tetragonal Hf₂SnSb₃ in No. 115, +0.75% (100) biaxial strain
functional: TPSS
density of states within about 0.2 eV of the Fermi level: 0.374 states/eV per atom